According to HSE06 hybrid DFT, O on N's site in InAl7N8 in Cm (an ordered alloy, on the 4b site with 3 Al + 1 In neighbours at a mean 1.92 Å) (remark: a lower state may be missing; a charge may not be stable; this method missed its lab check on levels) has a zero-phonon transition energy for hole capture by the q = 0 defect of 4.22 eV, a relaxation energy for hole capture in charge state 0 of 1.05 eV, a mean phonon energy ħω for hole capture at q = 0 of 67 meV, a lower limit on the Huang–Rhys factor for hole capture by a center of charge 0 of 15.8, a classical barrier for nonradiative hole capture in charge state 0 of 2.37 eV and a peak emission energy Eem for hole capture at charge 0 (if radiative) of 3.16 eV.
At the r2SCAN with HSE06 band edges level, Ar_i in 4H-SiC (remark: the carriers may be the host's own; a lower state may be missing) shows a zero-phonon transition energy for hole capture by the q = 0 defect of 1.76 eV, a relaxation energy for hole capture in charge state 0 of 0.63 eV, a mean phonon energy ħω for hole capture at q = 0 of 85 meV, a lower limit on the Huang–Rhys factor for hole capture by a center of charge 0 of 7.4, a classical barrier for nonradiative hole capture in charge state 0 of 0.51 eV and a spectral width of the emission at room temperature (h⁺ capture, initial q = 0) of 0.56 eV.
At the r2SCAN with HSE06 band edges level, Mo_i in Ta3N5 in Cmcm (remark: a lower state may be missing) shows a zero-phonon transition energy for hole capture by the q = +2 defect of 1.40 eV, a relaxation energy for hole capture in charge state +2 of 0.36 eV, a mean phonon energy ħω for hole capture at q = +2 of 55 meV, a lower limit on the Huang–Rhys factor for hole capture by a center of charge +2 of 6.5, a classical barrier for nonradiative hole capture in charge state +2 of 0.77 eV and a spectral width of the emission at room temperature (h⁺ capture, initial q = +2) of 0.37 eV.
According to DD-RSH-CAM, Sn_W in 2H-WSe2 in P6_3/mmc has a 0–0 transition energy for electron capture starting from charge state 0 of 0.94 eV, a reorganization energy for electron capture by the q = 0 defect of 0.06 eV, a peak emission energy Eem for electron capture at charge 0 (if radiative) of 0.88 eV and a PL FWHM (300 K, electron capture, initial charge 0) of 0.13 eV.
At the r2SCAN+rVV10 with HSE06 band edges level, Ti_Ge in alpha-GeSe (remark: this method missed its lab check on levels) shows a 0–0 transition energy for electron capture starting from charge state +1 of 0.73 eV.
At the r2SCAN with HSE06 band edges level, B_In in wurtzite InN in P6_3mc (remark: an unsure finite-size correction; this method missed its lab check on levels) shows a zero-phonon transition energy for hole capture by the q = +3 defect of 0.41 eV, a relaxation energy for hole capture in charge state +3 of 0.52 eV, a mean phonon energy ħω for hole capture at q = +3 of 43 meV and a classical barrier for nonradiative hole capture in charge state +3 of 0.01 eV.
At the r2SCAN+rVV10 with HSE06 band edges level, Ca_Mo in 2H-MoS2 in P6_3/mmc shows a zero-phonon transition energy for hole capture by the q = -2 defect of 0.78 eV, a relaxation energy for hole capture in charge state -2 of 0.04 eV and a spectral width of the emission at room temperature (h⁺ capture, initial q = -2) of 0.11 eV.
At the HSE06 hybrid DFT level, Cr_i in B4C in Cm (remark: a lower state may be missing; this method missed its lab check on levels) shows a 0–0 transition energy for electron capture starting from charge state +2 of 2.62 eV, a reorganization energy for electron capture by the q = +2 defect of 0.20 eV, a mean energy of the phonons coupled to electron capture by a center of charge +2 of 90 meV, a HR factor S, lower limit (e⁻ capture, charge state +2) of 2.2, a classical electron capture barrier for charge state +2 of 7.32 eV and a peak emission energy Eem for electron capture at charge +2 (if radiative) of 2.42 eV.
According to HSE06 hybrid DFT, Sn_Se in 2H-MoSe2 has a 0–0 transition energy for electron capture starting from charge state 0 of 0.80 eV, a reorganization energy for electron capture by the q = 0 defect of 0.13 eV, a mean energy of the phonons coupled to electron capture by a center of charge 0 of 22 meV, a HR factor S, lower limit (e⁻ capture, charge state 0) of 5.7, a classical electron capture barrier for charge state 0 of 0.89 eV and a peak emission energy Eem for electron capture at charge 0 (if radiative) of 0.67 eV.
According to DD-RSH-CAM, C_i in ordered In0.75Al0.25As in P-43m (an ordered alloy) (remark: a lower state may be missing; this method missed its lab check on levels) has a zero-phonon transition energy for hole capture by the q = 0 defect of 0.82 eV and a relaxation energy for hole capture in charge state 0 of 0.59 eV.
At the HSE06 hybrid DFT level, W_Zn in ZnInGaO4 in R3m shows a zero-phonon transition energy for hole capture by the q = +3 defect of 2.20 eV, a relaxation energy for hole capture in charge state +3 of 1.22 eV, a mean phonon energy ħω for hole capture at q = +3 of 77 meV, a lower limit on the Huang–Rhys factor for hole capture by a center of charge +3 of 15.8, a classical barrier for nonradiative hole capture in charge state +3 of 0.20 eV and a peak emission energy Eem for hole capture at charge +3 (if radiative) of 0.98 eV.
According to HSE06 hybrid DFT, C_Al in rhombohedral LaAlO3 (remark: a charge may not be stable; this method missed its lab check on levels) has a zero-phonon transition energy for hole capture by the q = 0 defect of 4.23 eV, a relaxation energy for hole capture in charge state 0 of 2.04 eV, a mean phonon energy ħω for hole capture at q = 0 of 94 meV, a lower limit on the Huang–Rhys factor for hole capture by a center of charge 0 of 21.8, a classical barrier for nonradiative hole capture in charge state 0 of 0.59 eV and a peak emission energy Eem for hole capture at charge 0 (if radiative) of 2.19 eV.